Formula, Symmetry, System, Theory, Calculated band gap [eV]
Mg3Y3AuCu2, P-62m, "(10-10) surface, 19.2 Å film", HSE12, 0.00
Cs3RbPt2Bi4, Amm2, -, DFT-HSE06, 0.95
In5P4As, R-3m, -, HISS, 0.00
(11-20) ZrTi2VN4 surface, R-3m, 7.5 Å slab, HISS, 0.00
(110) Y4ScAg5 surface, P4/mmm, 7.4 Å slab, HSE03, 0.00
Nb2Ni, I4/mcm, -, HISS, 0.00
(100) Ta2WB2 surface, P4/mbm, 18.2 Å slab, DFT-PBEsol, 0.00
Zr2RuOsFe2Sn2, P-42m, -, HISS, 1.70
FeIrPt6, I4/mmm, -, DFT-HSE06, 0.00
AuAg4, -, "(001) film, about 10 Å thick ({100} on the underlying cubic axes), with Cu for the outermost Ag", DFT-PBEsol, 0.00
(11-20) HgGa4As4S surface, R3m, 6.0 Å slab, AM05, 0.71
(100) FePd3Cu surface, Cmcm, 3.9 Å slab, r2SCAN+rVV10, 0.00
Ta2PdAl3, P63/mmc, "(10-10) surface, 8.9 Å film", HISS, 0.00
WMo2Se3Te3, Cm, "sheet, 2 layers", rev-vdW-DF2, 1.06
(10-10) Mg5Cu surface, P-62m, 9.2 Å slab, DFT-HSE06, 0.00
(11-20) BaIrGa2 surface, R-3m, 8.6 Å slab, HSE12, 0.00
ZrSHBr, R3m, -, evGW@r2SCAN, 3.55
ScHfN2, P4/mmm, "(110) surface, 9.0 Å film", DFT-r2SCAN, 0.00
Zr2MnRh, -, "(110) film, approx. thickness 11 Å, Fe instead of the outermost Mn", HSE12, 0.00
CrRu2Zn, P4/mmm, "(110) surface, 4.1 Å film", HISS, 0.00
Sc2Ag2HfZrS8, C2/m, -, DFT-HSE06, 1.50
Nb2Co2GaSb, I-42d, -, DFT-HSE06, 1.26
Ti2Sn3SSe9, Cm, "sheet, 1L", HSE03, 0.00
La2Pd6B, P-3m1, -, DFT-HSE06, 0.00
(10-10) MoCr2 surface, P63/mmc, 8.2 Å slab, DFT-PBEsol, 0.00
VSb3Se8, R-3m, -, v2-sregTM, 0.00
(110) SrHN surface, I4mm, 10.6 Å slab, rMGGAC, 1.45
CdHg3S4, P-43m, -, DFT-HSE06, 0.84
V9W, P21/m, "(010) surface, 4.2 Å film", DFT-HSE06, 0.00
CsKCd2Sb2, C2/m, -, CAM-B3LYP, 3.50
(10-10) In2PSb surface, P-3m1, 6.9 Å slab, DFT-PBEsol, 0.00
Mg4SnGeO8, F-43m, -, SCAN0, 5.76